Within r2SCAN meta-GGA, Mg4Sn3GeN8 in P1, #1 is found to have a total (electronic + ionic) dielectric constant of 9.4.